Simulation summary

| Compound | System | Functional | Remark | Result |
|---|---|---|---|---|
| antipolar orthorhombic (Pbca) ZrO2 with Gd on 3.12% of the cation sites and F on 1.56% of the anion sites | stress-free, one quasi-random Zr31GdO63F cell | DFT (PBEsol) | not checked against measurements | short lattice constant of the pseudocubic cell 5.034 Å; intermediate pseudocubic lattice parameter 5.087 Å; largest pseudocubic lattice parameter 5.257 Å |
| a-InGaZnO4 model prepared by cooling at 270 K/ps | O atom (bonded to 2 In, 1 Ga and 1 Zn; 3.31 Å from the defect) at an O vacancy (charge 0; the missing O was bonded to 1 In and 2 Ga; nearest metals Ga at 1.7 Å, In at 2.0 Å, Ga at 2.1 Å, Ga at 3.0 Å and Zn at 3.3 Å) | r2SCAN meta-GGA | not checked against measurements; a learned potential made the glass; with the core hole its sign may differ | initial-state O 1s binding energy relative to the average for oxygen in the defect-free film 0.30 eV; initial-state O 1s core-level binding energy shift relative to the same atom in the defect-free structure -0.06 eV |
| a-In-Ga-O (cation ratio In:Ga = 2:1) | O atom (bonded to 3 In and 1 Ga; 2.58 Å from the defect) at an O vacancy holding two H (charge 0; as two H on metals; the missing O was bonded to 3 In and 1 Ga; nearest metals Ga at 1.9 Å, In at 2.2 Å, In at 2.3 Å, In at 2.5 Å and In at 3.4 Å) | r2SCAN meta-GGA | such values missed their lab check; a learned potential made the glass | ¹⁷O QCC (C_Q) -2.96 MHz; η (EFG) 0.47 |
| amorphous In-Ga oxide (In:Ga = 1:1) | O atom (bonded to 2 In and 1 Ga at 1.93 to 2.18 Å), defect-free, quenched sample 1 | LAK on r2SCAN geometries | such values missed their lab check; a learned potential made the glass | ¹⁷O QCC (C_Q) 3.96 MHz |